Calculated properties

| Compound | Symmetry | Case | Method | Remark | Solute-vacancy binding energy (positive if they attract) [eV] |
|---|---|---|---|---|---|
| Al2Au | Fm-3m, cubic | vacancy-mediated Ru diffusion, on Al's site, paired with a vacancy of Al | DFT (r2SCAN) | not checked against measurements | 1.71 |
| HfC | Fm-3m | Ta migration by the vacancy mechanism, on Hf's site, paired with a vacancy of Hf | optB86b-vdW on r2SCAN geometries | not checked against measurements | 0.18 |
| AlNi | Pm-3m, cubic | vacancy-mediated Os diffusion, on Ni's site, paired with a vacancy of Ni | RPBE on r2SCAN geometries | not checked against measurements | 0.04 |